| formula | theory | remark | decadic logarithm of an upper limit on the reaction rate constant in cm³ per molecule per second at 100 °C in the high-pressure limit | decadic logarithm of an upper limit on the reaction rate constant in cm³ per molecule per second at 200 °C in the high-pressure limit | decadic logarithm of an upper limit on the reaction rate constant in cm³ per molecule per second at 300 °C in the high-pressure limit | decadic logarithm of an upper limit on the reaction rate constant in cm³ per molecule per second at 400 °C in the high-pressure limit |
|---|---|---|---|---|---|---|
| vapor-phase conversion of Hf(CH3)3Cl and Al(CH3)3 into Hf(CH3)4 and Al(CH3)2Cl by exchange of ligands | collision-limit rate theory on CCSD(T)//ωB97X-D3(BJ) | not checked against measurements; no saddle was found, and the real rate may be far lower | -15.8 | -14.4 | -13.5 | -12.8 |